reaction SiH3N(CH3)2* → N(CH3)2* + SiH3* on Si-terminated tetragonal MoSi2(112) precovered with 3.6 (Cp) per nm², surface cell area 1.65 nm² | rev-vdW-DF2 (remark: the layer rearranges into a higher form than its reference, and a lower one may exist; the search may have missed a lower arrangement of the layer) | r(N···Si) of the scissile bond in the transition structure: 2.43 Å | rigid-slab imaginary frequency at the first-order saddle point, given as a positive number: 226 cm^-1 | net charge on the adsorbate at the saddle point (Bader partitioning): -0.54 e | ZPE difference between transition state and initial state: -0.01 eV
adsorbate-free Cu(111), Cl atom (bonded to C, and to Cu of the surface) of intact adsorbed CH3Cl, surface coverage 1.14 nm⁻² | RPBE ΔSCF on r2SCAN+rVV10 geometries (remark: not checked against measurements) | Cl 2p3/2 binding energy shift relative to Cl bonded to C in gas-phase CH₃Cl (work function of the adsorbate-free surface added): -1.53 eV
clean m-ZrO₂(1̄11), C atom (in C9H21O3Ti; bonded to 3 H and C; one of 6 alike) of reacted Ti(OiPr)4 (split into C9H21O3Ti (on O and Zr) and C3H7O (on Zr)), surface coverage 0.56 nm⁻² | r2SCAN ΔSCF on r2SCAN+rVV10 geometries (remark: its lab check passed, but had no case like this; other products may be lower) | C 1s binding energy (referenced to the vacuum level of the adsorbate-free surface, calibrated to one measured line): 290.00 eV
Zn/AlN(101̄0) (single adatom, bare surface) | transition-state theory on PBEsol with r2SCAN+rVV10's prefactor (remark: the same calculation in r2SCAN+rVV10 missed its lab check on barriers) | site-to-site jump frequency per path along the second-easiest direction at 25 °C: 1.4 s⁻¹ | site-to-site jump frequency per path along the second-easiest direction at 100 °C: 660 s⁻¹ | site-to-site jump frequency per path along the second-easiest direction at 250 °C: 710000 s⁻¹ | site-to-site jump frequency per path along the second-easiest direction at 400 °C: 3.4e+07 s⁻¹
reaction CoSi(s) + CoCp2(g) → Co2Si(s) + 15/2 C(s) + 5/2 CH4(g) | RPBE//rev-vdW-DF2 (remark: this method missed its lab check, putting depositions too far uphill) | reaction energy (electronic): -4.04 eV | ΔG_rxn (200 °C, each gas at 1 bar): -4.71 eV | ΔG_rxn (300 °C, each gas at 1 bar): -4.84 eV | ΔG_rxn (400 °C, each gas at 1 bar): -4.95 eV
B1 PbS, Ag in an interstitial position (Agᵢ) | HSE06 + a hydrogenic model with r2SCAN's band mass (remark: a lower state may be missing; spin-orbit coupling matters here, and is left out; less sure for a partly filled d or f shell; this method missed its lab check) | donor level (0/1+) above Ev: 0.80 eV | donor level (0/1+) below Ec: 0.00 eV
O_i near the interface between amorphous Al₂O₃ and β-Ga₂O₃(2̄01), 3.1 Å from interface 1 in a-Al₂O₃, coordinated by 2 Al and 1 O in the +2 charge state and by 3 Al in the -2 charge state | HISS (remark: one site in one model; its depth differs with its charge; the same calculation in HSE06 missed its lab check) | U_eff (q = +1): 1.20 eV | U_eff (q = 0): 1.29 eV | U_eff (q = -1): -0.99 eV
WO₃ (tungsten oxide) (#14), vanadium replacing W | r2SCAN with HSE06 band edges (remark: such peaks were too low in GaN; this method missed its lab check on levels) | vertical emission energy for radiative electron capture by the 0 state: 1.84 eV
non-crystalline In–Ga–Zn oxide with [In]:[Ga]:[Zn] = 5:1:3, In atom (bonded to 5 O; 3.80 Å from the defect) at two interstitial H from a split H2 (charge 0; as one H on metal and a hydroxyl; the metals nearest to either H are Zn at 1.7 Å, Zn at 2.0 Å, In at 2.5 Å, In at 2.6 Å and In at 2.6 Å) | HSE06 on r2SCAN geometries (remark: such values missed their lab check, which had only other elements; a learned potential made the glass; the sign means little, as η is near 1) | quadrupole coupling constant C_Q of ¹¹⁵In: -165 MHz
amorphous InGaZnO₄ surface carrying 6.9 × 10¹⁴ OH/cm², band of the N-H stretch of hydrogen-bonded NH bonded to C and Si (one mode per cell) at the reacting site before the step O-SiH2(NHtBu)* + H2O → O-SiH2(OH)* + tBuNH2 (earlier: SiH2(NHtBu)2 binds at O-H and loses NHtBu as tBuNH2), cell area 1.2 nm² | rev-vdW-DF2 (remark: such values missed their lab check in r2SCAN+rVV10; one small patch, and a learned potential made the glass) | band position (harmonic approximation): 3213 cm^-1
gas-phase proton-transfer reaction Sn(OH)Cl₃ + H₂O → Sn(OH)₂Cl₂ + HCl | CCSD(T)//ωB97X-D3(BJ) (remark: the same calculation in ωB97M-V missed its lab check on activation energies; the saddle lies below the separated products; its basis overbinds saddles with such heavy atoms, so the barrier is probably too low) | singlet TS enthalpy relative to isolated reactants (T = 298 K): 49.8 kJ mol⁻¹
bare W(110) substrate, ordered monolayer of the sulfonic acid C18H38O3S (R-SO3H → RSO3* + ½ H2, R = octadecyl), 4.04 × 10¹⁴ molecules/cm², 2 per cell | rev-vdW-DF2 (remark: this kind of calculation missed its lab check; such changes were mostly too negative; its size may be too small, as electrons may leak into the layer) | ΔΦ: -3.32 eV
aqueous conversion of [Sc(C6H5O7)(H2O)4] (distorted pentagonal bipyramidal, singlet, ligand bound by 1 alcohol O and 2 carboxyl O, protonated at carboxyl O) to [Sc(C6H5O7)(H2O)5] (square antiprismatic, singlet, ligand bound by 1 alcohol OH and 2 carboxyl O, protonated at coordinated alcohol O), balanced by liquid water; ligand, in any protonation state: citrate | r2SCAN-D4/SMD//B3LYP-D4 with no outer waters (remark: not checked against measurements) | standard free energy change ΔG° at 25 °C: 27.9 kJ mol⁻¹
MgZnO₂ (magnesium zinc oxide) (#26), P replacing Mg (P(Mg)), alloy with ordered site occupancies | DD-RSH-CAM (remark: this charge state isn't settled) | nearest-neighbour P–O distance, charge state +3: 1.54 Å | P displacement from the ideal lattice site, charge state +3: 0.05 Å | nearest-neighbour P–O distance, charge state +2: 1.54 Å | P displacement from the ideal lattice site, charge state +2: 0.05 Å | nearest-neighbour P–O distance, charge state +1: 1.61 Å | P displacement from the ideal lattice site, charge state +1: 0.13 Å
oxygen interstitial near the heterointerface of an amorphous Al₂O₃ film on amorphous SiO₂, depth of 5.5 Å in amorphous Al₂O₃ from interface 2, 1 O neighbor(s) in charge state +2, 2 Al neighbor(s) in charge state -2 | HSE06 hybrid DFT (remark: one site in one model; a metastable level; the defect moves or rebonds away from this site; not converged with the cell's size; its depth differs with its charge; this method missed its lab check) | E − EV of amorphous Al₂O₃ for the vertical -1 → -2 transition: 3.49 eV | lattice relaxation energy following the vertical -1 → -2 transition: 1.64 eV | E − EV of amorphous Al₂O₃ for the vertical -2 → -1 transition: 0.49 eV | lattice relaxation energy following the vertical -2 → -1 transition: 1.36 eV | ΔQ = (Σ mi ΔR_i²)^½ between charge states -1 and -2: 3.2 amu^½ Å
antiparallel bilayer of CdI2-type ZnBr2 on GaSe in AbbA CbA stacking, stacking notation starts at the bottom, capitals mark anions, common in-plane lattice imposed on the layers | rev-vdW-DF2 with spin-orbit coupling (remark: not checked against measurements) | VBM relative to the vacuum level above (at 0.21 of the way from Γ to K): -5.862 eV | proportion of the valence-band-edge state localised in layer 1 from the bottom: 94 % | proportion of the valence-band-edge state localised in layer 2 from the bottom: 6 % | E_CBM(Γ) − E_vac (top side): -4.079 eV | CBM weight on layer 1 from the bottom: 74 % | CBM weight on layer 2 from the bottom: 26 %